GB diffusion of Cd in the Σ5 (310)[001] symmetric tilt GB of fcc Cu was studied in PBEsol (remark: the same calculation in r2SCAN missed its lab check), where its activation energy Q for diffusion parallel to [13̄0], incl. any defect formation equals 1.73 eV.